Q: What does r²SCAN on r²SCAN+rVV10 geometries give for a Hf atom (in C7H10HfN; bonded to N and 6 C, and to 2 O of the surface) of the adsorbed product of the step O-Hf(C5H5)(NMe2)2* → O-Hf(C5H5)(NMeCH2)* + HNMe2 (earlier: HfCp(NMe2)3 binds at O-H and loses NMe2 as HNMe2) on hydroxylated α-cristobalite SiO2(101) (single silanols, 4.9 OH/nm²) (adsorbed at a surface density of 0.61 × 10¹⁴ per cm²) (remark: the product may have lower forms)?
A: The Bader charge of Hf (ground state) is 2.26 e, the Bader charge of Hf (with the core hole, counting its charge) is 2.24 e and the adsorbate's gain of Bader electrons with the core hole (which overstates the charge transfer) is 0.26.

Q: What does transition-state theory on optB88-vdW//r²SCAN+rVV10 give for the reaction Mo(PhEt)2 → C16H19Mo* + H* (by C-H scission; Mo(PhEt)2 = bis(ethylbenzene)molybdenum) at a full inhibitor layer of bis(dimethylamino)dimethylsilane (bound by SiMe2(NMe2)2 → SiC4H12N* + C2H6N*; 1.3 per nm²) on clean tungsten (110) surface (1.48 nm² periodic slab, gas held at 10 Pa) (remark: not checked against measurements; a structure isn't fully relaxed; the inhibitors move aside, over an unknown barrier; with estimated vibrations)?
A: The log10 of the reaction probability per collision (250 °C) is -9.0.

Task: estimate the r²SCAN ΔSCF on r²SCAN+rVV10 geometries result for a C atom (bonded to 2 H, O and C) of intact adsorbed EtOH on am-InGaZnO4 with a surface OH concentration of 6.9 per nm² (adsorbed at a surface density of 0.86 × 10¹⁴ per cm²) (remark: not checked against measurements; one small patch, and a learned potential made the glass; the surface is metastable, as it has a lower form).
Answer: core-level C 1s binding-energy shift (relative to C bonded to 2 H, O and C in gaseous EtOH) -1.20 eV, initial-state part of the C 1s shift (relative to C bonded to 2 H, O and C in gaseous EtOH) 0.39 eV and final-state (screening) part of the C 1s shift (relative to C bonded to 2 H, O and C in gaseous EtOH) -1.59 eV

Task: estimate the RPBE//rev-vdW-DF2 result for O2 adsorbed on Ru(0001) precovered with 0.6 cymene per nm² (1.59 nm² cell, cymene: p-cymene) (remark: the same calculation in rev-vdW-DF2 missed its lab check on clean surfaces; an adsorbed state may be short-lived).
Answer: adsorption energy (negative if bound) -1.43 eV

Task: estimate the r2SCAN result for an In atom (neighbours O at 2.03, 2.06, 2.06 and 2.09 Å; nearest metal Ga at 3.25 Å; 2.54 Å from the defect) at interstitial H (charge 0; as H on metal; nearest metals In at 1.9 Å, Ga at 2.3 Å, In at 2.5 Å, Ga at 2.9 Å and In at 3.1 Å) in amorphous In-Ga oxide (In:Ga = 1:1) (remark: a learned potential made the glass; the structure isn't a minimum in HSE06; this form is never the stable one in HSE06).
Answer: net s spin on the atom (in its PAW sphere) -0.004 electrons, net p spin on the atom (in its PAW sphere) -0.004 electrons and net d spin on the atom (in its PAW sphere) 0.000 electrons

Task: estimate the ωB97M(2)//PBE0-D3(BJ) result for the gas-phase reaction Zr(CH2Ph)Cl3 → ZrCl3 + CH2Ph (remark: not checked against measurements).
Answer: bond dissociation enthalpy at 298 K 268.2 kJ/mol

Task: estimate the harmonic transition-state theory on rev-vdW-DF2 result for Al(CH3)3* dissociation into Al(CH3)2* and CH3* on the Al/Rh-terminated RhAl(110) surface (remark: this method missed its lab check on barriers).
Answer: log10 of the forward rate constant in s⁻¹ (200 °C) 13.0, log10 of the forward rate constant in s⁻¹ (300 °C) 13.1, log10 of the forward rate constant in s⁻¹ (400 °C) 13.1, log10 of the backward rate constant in s⁻¹ (300 °C, per site at unit coverages) 11.9 and log10 of the reaction probability per collision from the gas (300 °C) 0.0

Q: What does r²SCAN ΔSCF on HSE06 geometries give for an O atom (bonded to 1 Zn at 1.92 Å and 2 In at 2.06 to 2.10 Å; 3.2 Å from the defect's centre; 4.6 Å into the amorphous InGaZnO4 from the interface) at an O vacancy (charge 0; 5.2 Å into the amorphous InGaZnO4 from the interface) in a stack of a-HfO2-coated a-InGaZnO4 (remark: atoms' shifts narrowly missed their lab check; one small model of the interface)?
A: The core-level O 1s binding-energy shift (relative to the same atom without the defect) is -0.30 eV.

Task: estimate the HSE06 result for O_C-N_C in 4H-SiC (4H polytype, charge 0, spin 1/2, on the hexagonal site of C and the quasi-cubic site of C, about Cs symmetry, nucleus: C with 4 Si at 1.89 to 1.91 Å, 3.4 Å from the atom with the most spin) (remark: this charge is never the stable one).
Answer: isotropic ¹³C hyperfine coupling a 12.2 MHz, axial ¹³C hyperfine coupling b (A∥ = a + 2b) 0.35 MHz, net spin on the atom (in its Voronoi cell) 0.002 electrons and net s spin on the atom (in its PAW sphere) 0.002 electrons

Q: What does r²SCAN (VASP) give for Si substituting for P at the (110) antiphase boundary in gallium phosphide GaP in F-43m (after a lateral shift from the ideal structure, charge state -1) (remark: not checked against measurements; the reference site may not be converged)?
A: The segregation energy (on the site nearest the fault plane, negative if bound) is -0.522 eV.

Task: estimate the PBE0-D3(BJ)//ωB97X-D3(BJ) result for the removal of one chlorine atom from an isolated V(CF3)Cl3 molecule to leave V(CF3)Cl2 (remark: not checked against measurements).
Answer: bond dissociation energy at 0 K 3.27 eV

Q: What does r²SCAN+rVV10 give for one HCl molecule in SiCO glass without hydrogen (carbon content 9 at.%, represented by Si42C10O64) (saddle-point configuration at one amorphous cell's Si9O9 ring bottleneck, nearest atom 2.43 Å from the center in the gas-free matrix, minimum penetrant–matrix distance H–O 2.16 Å) (remark: the glass is a bond-switching model; for the intact gas, which may also react with the glass; the top is approximate, as no saddle converged)?
A: The Bader charge of the molecule is 0.00 e, the bond length in the molecule is 1.278 Å, the largest displacement of an atom of the glass is 0.35 Å and the strain energy of the glass is 0.31 eV.

Q: What does vdW-DF2 give for Hf(NEtMe)4 adsorbed on Mo(110), with half a layer of O in threefold hollows (2×1) (0.55 intact molecules per nm²) (remark: at best metastable, as a reacted form is lower in r2SCAN+rVV10)?
A: The shortest bond from adsorbate Hf to surface O is 2.18 Å.

Q: What does rev-vdW-DF2//r²SCAN+rVV10 give for the etch step F(g) → F (on the site's own Ge), with the surface's Si-Si and Ge-F parted (the first reaction of F• near the Ge-Si back bond of (*Si)GeF3; once the site has reacted with 2 F2; Ge in place of the reacting Si atom) on Si(100)-(2×1), with one F on each dimer atom (1.18 nm² cell) (remark: not checked against measurements)?
A: The reaction energy (from the separated reactants to the product) is -3.75 eV.

Q: What does optB88-vdW//rev-vdW-DF2 give for *CHOH → *COH + *H on Al3Ta(110) (Al-terminated) (remark: the same calculation in rev-vdW-DF2 missed its lab check)?
A: The activation barrier from the adsorbed reactant is 1.08 eV.

Q: What does rev-vdW-DF2 give for the band of the bend of NH bonded to two Si (the highest in wavenumber of 3 such; one mode per cell) at the reacting site after the step N-H* + SiMe2(NMe2)2 → N-SiMe2(NMe2)* + HNMe2 on β-Si3N4(0001) with 6.0 NH2 and 6.0 NH per nm² (1.5 nm² cell) (remark: not checked against measurements; the product may have lower forms)?
A: The infrared intensity (per cell, field normal to the surface) is 89 km/mol.

Task: estimate the r²SCAN-D4//PBE0-D3(BJ) result for the gas-phase reaction MoBr3 → MoBr2 + Br.
Answer: bond dissociation enthalpy at 298 K 331.1 kJ/mol

Q: What does r²SCAN+rVV10 give for Al-doped anatase TiO2 with 2 Al on the Ti sublattice and 2 H at interstitial sites per 8 f.u. (lowest-energy configuration found, zero stress, space group P21, axes of the ideal anatase cell with a ≤ b) (remark: not checked against measurements; includes local shifts around the defects)?
A: The mean polar displacement of Ti along a is 0.024 Å, the mean polar displacement of Ti along b is 0.024 Å, the mean polar displacement of Ti along c is 0.000 Å and the ionic polarization from formal charges is 0.3 μC/cm².

Task: estimate the RPBE + Boltzmann transport with electron-phonon scattering result for kotulskite (PdTe) (remark: the same calculation in r2SCAN missed its lab check; may not be converged).
Answer: phonon-limited resistivity at 295 K (along a) 34.4 μΩ cm, phonon-limited resistivity at 295 K (along c) 23.0 μΩ cm, phonon-limited resistivity at 295 K (from the conductivity's mean over directions) 29.5 μΩ cm and electron mean free path at 295 K, as ρλ over the phonon-limited resistivity 3.81 nm

Q: What does r²SCAN+rVV10+SOC give for Fe on W's site in free-standing monolayer 2H-WS2 (remark: such values missed their lab check)?
A: The transition level above valence band (+1/0) is 0.05 eV, the transition level below conduction band (+1/0) is 1.66 eV, the transition level relative to the vacuum level (+1/0) is -5.67 eV, the transition level above valence band (0/-1) is 1.09 eV, the transition level below conduction band (0/-1) is 0.62 eV and the transition level relative to the vacuum level (0/-1) is -4.63 eV.

Q: What does CCSD(T)//PBE0-D3(BJ) give for the gas-phase reaction GaH2Br → GaH2 + Br (remark: not checked against measurements)?
A: The bond dissociation enthalpy at 298 K is 389.2 kJ/mol.

Q: What does rev-vdW-DF2 give for BuSH adsorbed on bare C54-TiSi2(001) (coverage 0.64 per nm², intact) (remark: the thin slab distorts; the surface is metastable, as it has a lower form)?
A: The shortest bond from adsorbate S to surface Ti is 2.56 Å.

Task: estimate the r²SCAN-D4//ωB97X-D3(BJ) result for gaseous AlMe2(NH2) (name: amidodimethylaluminium) (remark: not checked against measurements; more diffuse functions might bind the anion more; the ion is at best metastable).
Answer: adiabatic electron affinity -0.18 eV and anion vertical detachment energy 0.35 eV

Q: What does PBEsol (partly with r²SCAN force constants) + T-matrix and Boltzmann transport give for the Na_i defect in zinc-blende BN (charge state +1, free-carrier scattering neglected, defect concentration 1 × 10²⁰ cm⁻³) (remark: the same calculation in r2SCAN missed its lab check on dopants that give free carriers; the defect's scattering is probably a little low)?
A: The mean phonon-defect scattering rate (3 THz) is 0.75 ns⁻¹, the mean phonon-defect scattering rate (4 THz) is 2.7 ns⁻¹, the mean phonon-defect scattering rate (6 THz) is 20 ns⁻¹, the mean phonon-defect scattering rate (8 THz) is 130 ns⁻¹, the mean phonon-defect scattering rate (12 THz) is 240 ns⁻¹ and the mean phonon-defect scattering rate (16 THz) is 200 ns⁻¹.